Computed values

Formula	Space group	Method	Result
YTa7O19	P-6c2	r²SCAN	conduction-band effective mass parallel to the ab plane 6.4 m₀; effective mass of electrons along the crystallographic c axis 1.5 m₀
C7H6O2S5	P21	r²SCAN+rVV10	me* along b 2.7 m₀; electron effective mass at 6° from the normal to the ab plane 45 m₀
monoclinic TlMnSnCl5	No. 15	r²SCAN+U+rVV10	me* along b 0.87 m₀; electron mass 4° off the [101] direction 1.1 m₀; electron effective mass along [10−1] 2.4 m₀
tetragonal Ba8As5H	No. 82	r²SCAN+rVV10	conduction-band effective mass parallel to the ab plane 1.6 m₀; effective mass of electrons along the crystallographic c axis 2.0 m₀
CsLi2OsBr8	P-1	r²SCAN+rVV10	effective mass mn* for electrons 4° away from the c axis 9.2 m₀
hexagonal KHg2O2I	No. 180	r²SCAN+rVV10	conduction-band effective mass parallel to the ab plane 0.44 m₀; effective mass of electrons along the crystallographic c axis 0.96 m₀
triclinic C8H10F2N6O3	No. 2	r²SCAN+rVV10	CB effective mass me* at 7° from the a* direction 1.2 m₀; electron effective mass at 4° from the b axis 4.5 m₀; electron effective mass at 4° from the normal to the ab plane 31 m₀
trigonal Hg3GeTe2F6	No. 164	r²SCAN+rVV10	conduction-band effective mass parallel to the ab plane 0.66 m₀; effective mass of electrons along the crystallographic c axis 0.38 m₀